{"formula": "C7H5Cl2NO2", "sg": "P-1", "xc": "DFT-r2SCAN", "mean electronic dielectric constant ε∞": 3.005, "directionally averaged long-wavelength refractive index": 1.733}
{"formula": "CsAgCdTe₂", "sg": "I4̄m2, #119", "xc": "DFT-PBEsol", "remark": "doubtful", "mean electronic dielectric constant ε∞": 7.679, "directionally averaged long-wavelength refractive index": 2.771}
{"formula": "Mg₃Zn₃Se₄Te₂", "sg": "P3m1, #156", "xc": "EV93", "mean electronic dielectric constant ε∞": 5.678, "directionally averaged long-wavelength refractive index": 2.383}
{"formula": "GaAlPAs", "sg": "Pmm2", "case": "at 6 GPa", "xc": "EV93", "mean electronic dielectric constant ε∞": 8.826, "directionally averaged long-wavelength refractive index": 2.971}
{"formula": "CsRbPdSi₂", "sg": "P3m1, #156", "xc": "DFT-r2SCAN", "remark": "doubtful", "mean electronic dielectric constant ε∞": 8.635, "directionally averaged long-wavelength refractive index": 2.938}
{"formula": "Au₂SiSe₃", "sg": "Cc, #9", "xc": "DFT-PBEsol", "remark": "doubtful", "mean electronic dielectric constant ε∞": 12.72, "directionally averaged long-wavelength refractive index": 3.567}
{"formula": "LuSiO", "sg": "R3̄m, #166", "xc": "DFT-PBEsol", "remark": "doubtful", "mean electronic dielectric constant ε∞": 11.00, "directionally averaged long-wavelength refractive index": 3.317}
{"formula": "PbAs2S4", "sg": "R-3m", "xc": "GAM", "remark": "doubtful", "mean electronic dielectric constant ε∞": 16.06, "directionally averaged long-wavelength refractive index": 4.008}
{"formula": "double perovskite Ba₂UZnO₆", "case": "+4.5% biaxial strain in the (001) plane, other dimensions held", "xc": "EV93", "mean electronic dielectric constant ε∞": 4.544, "directionally averaged long-wavelength refractive index": 2.132}
{"formula": "BaSiS3", "sg": "C2/m", "xc": "EV93", "mean electronic dielectric constant ε∞": 4.438, "directionally averaged long-wavelength refractive index": 2.107}
{"formula": "zinc pyrophosphate", "sg": "P2₁/c, #14", "xc": "DFT-r2SCAN", "mean electronic dielectric constant ε∞": 2.987, "directionally averaged long-wavelength refractive index": 1.728}
{"formula": "Ge₂SeTe", "sg": "Cm, #8", "xc": "EV93", "remark": "doubtful", "mean electronic dielectric constant ε∞": 27.73, "directionally averaged long-wavelength refractive index": 5.266}
{"formula": "Na₂MgSnSSe₃", "sg": "Cm, #8", "xc": "DFT-PBEsol", "remark": "doubtful", "mean electronic dielectric constant ε∞": 4.668, "directionally averaged long-wavelength refractive index": 2.161}
{"formula": "BaRhO₆Br", "sg": "P312, #149", "xc": "DFT-PBEsol", "remark": "doubtful", "mean electronic dielectric constant ε∞": 12.40, "directionally averaged long-wavelength refractive index": 3.522}
{"formula": "Sr4PBiO", "sg": "I4mm", "xc": "DFT-PBEsol", "remark": "doubtful", "mean electronic dielectric constant ε∞": 9.612, "directionally averaged long-wavelength refractive index": 3.100}
{"formula": "RbBeSb", "sg": "P6₃/mmc, #194", "xc": "DFT-PBEsol", "remark": "doubtful", "mean electronic dielectric constant ε∞": 8.045, "directionally averaged long-wavelength refractive index": 2.836}